First-principles data

## VTaB2 (Pm)
RPA@r2SCAN results
E_mix (ref. TaB and VB, both Cmcm): 27.24 meV/atom